First-principles data

crystal & space group & system & functional & remark & result \\
\hline
As2O5 (arsenic anhydride) & P4_12_12 & Va_O defect, 8b site (0.16, 0.26, 0.77), in equilibrium with the compound's decomposition products & r2SCAN with HSE06 band edges & further charges may be stable & energy of formation for net charge +2 with the electron chemical potential at the VBM -3.08 eV; energy of formation for net charge +1 with the electron chemical potential at the VBM -0.50 eV; energy of formation for net charge 0 with the electron chemical potential at the VBM 0.81 eV \\
AgGaSeS(0 1 0) surface & Cc & top layer S, then Ga & r2SCAN & - & surface energy 0.40 J/m^2 \\
BaInGaF6 & P3m1 & F_i defect, growth conditions giving the lowest defect formation energy & r2SCAN with HSE06 band edges & - & defect formation energy at mid-gap 1.25 eV \\
ZnInGaO4 (IGZO) & R3m & Ti_Zn defect & HSE06 & further charges may be stable & (2+/1+) double donor level above the valence band 2.92 eV; (2+/1+) double donor level below the conduction band 0.11 eV; (1+/0) donor level above the valence band 3.00 eV; (1+/0) donor level below the conduction band 0.03 eV \\